## vanadium- and nitrogen-doped TiO2 anatase (2 V in place of titanium and 2 N in place of oxygen in 8 formula units), lowest-energy config. found, stress σ = 0, s.g. P21
r2SCAN+rVV10 results
remark: not checked against measurements
fractional contribution of oxygen to the conduction band edge: 0.06